First-principles data

reaction Ru(Cp)* → Ru(cyclo[CCHCHCHCH])* + H* on Ru(0001)
functional: harmonic transition-state theory on rev-vdW-DF2
remark: this method missed its lab check on barriers; an adsorbate's ring lies on the surface, and has nearly left its metal
log10 of the backward rate constant in site⁻¹ s⁻¹ at 300 °C and unit coverages: 3.1